Computed values

r2SCAN meta-GGA gives dissolved Ir in W2C [P-31m] (rich limits set by the pure elements or spontaneous vacancies, ignoring other compounds) (remark: this method missed its lab check) a Q (V_W mechanism, equilibrium, W-rich, from the most stable site) of 3.92 eV and an equilibrium Ea for W-vacancy-assisted diffusion from the ground-state site, C-rich of 3.88 eV.